Computed values

GW (G₀W₀@LDA) gives tetragonal perovskite barium metatitanate a calculated smallest direct gap of 3.812 eV. Experimentally, it has a smallest direct gap of 3.13 eV (tetragonal, single crystal, 298 K, from k^2 extrapolation, optical absorption edge).

r2SCAN meta-GGA predicts that In2BeP2S [P-6m2] has a hole mass (harmonic mean over directions) of 0.369 m_e.

PET-OMat-S+D3(BJ) (machine-learned potential) predicts that ordered In0.5Ga0.5Se0.75Te0.25 [P3m1] has a volume of 28.2 Å³ per atom.

PET-MAD-S 1.6 (machine-learned potential) gives Hg4SSeTe2 [Pmm2] (remark: without LO-TO splitting) a highest zone-center phonon of 160 cm⁻¹.

r2SCAN meta-GGA predicts that CsPbBr3 [Pm-3m] (on the lattice of CsPbCl3) has a mean distance to the nearest neighbour of 3.073 Å and a mean distance from the Br site to its 2 nearest neighbours of 2.838 Å.

PET-OMAD-S (machine-learned potential) predicts that a 2D sheet of lead monoselenide (PbSe) (biaxially strained in plane by +1.2%) has an energy relative to the unstrained cell of 3.189 meV/atom and a mean in-plane stress, positive in tension of 0.879 N/m.

LAK predicts that ordered Sn0.625Si0.375 [P3m1] (+1.5% (0001) biaxial strain) has a density of states within about 0.2 eV of the Fermi level of 0.097 states/eV per atom.

DFT (PBEsol) predicts that a 2D sheet of WPBr (remark: doubtful) has an ionization energy of 6.08 eV.